DFT results

Within HSE06 (partly with r2SCAN force constants) + T-matrix and Boltzmann transport, B substituting for Si (BSi) in 4H-SiC (space group P6_3mc) (polytype 4H, site Si_h, q = -1, carrier scattering excluded, direction-averaged) (remark: the same calculation in r2SCAN missed its lab check on dopants that give free carriers; the defect's scattering is probably a little low) is found to have a phononic thermal conductivity at room temperature with 1 × 10¹⁷ defects per cubic centimeter of 471 W/m·K, a lattice thermal conductivity κ_L (300 K, 1e18 defects/cm³) of 470 W/m·K, a phonon thermal conductivity at room temperature and a defect density of 1 × 10¹⁹ cm⁻³ of 460 W/m·K, a lattice heat conductivity for 1 × 10²⁰ defects per cubic centimetre at room temperature of 394 W/m·K and a phonon thermal conductivity at room temperature and a defect density of 1 × 10²¹ cm⁻³ of 231 W/m·K. Ag substituting for Al (AgAl) in 2H-AlN (-2 charge state, 1 × 10²⁰ defects per cm³, excluding scattering by free carriers, isotropic average) was studied in r2SCAN + T-matrix and Boltzmann transport (remark: this method missed its lab check on dopants that give free carriers; the defect's scattering is probably a little low), where its lattice thermal conductivity κ_L at room temperature including only the force-constant perturbation of the defect equals 159 W/m·K.